- AlGa2AsSe3 (space group No. 8), (010) facet, outermost layer AlGa2AsSe3, subsurface AlGa2AsSe3: r2SCAN+rVV10 γ_surf 0.62 J/m^2